Calculated properties

formula, system, method, remark, net areal density of Pt atoms added per cycle at 100 °C [atoms/nm²], net areal density of Pt atoms added per cycle at 200 °C [atoms/nm²], net areal density of Pt atoms added per cycle at 300 °C [atoms/nm²], net areal density of Pt atoms added per cycle at 400 °C [atoms/nm²]
"thermal ALD of Pt on Pt(111) from Pt(CH3)3Cp, then (CH3)2NNH2", "doses: 10 Pa for 2 s then 100 Pa for 10 s, with 5 s purges", a mean-field microkinetic model on r2SCAN+rVV10//rev-vdW-DF2 (worse than guessing on published processes), "this model missed its lab check; the precursor already loosens a ligand as it lands; the model has no sink for the precursor's carbon, so any that stays limits growth; no growth of Pt, with solid C favoured; that may be false, as this functional puts deposition too far uphill", 0.00, 0.00, 0.00, 0.00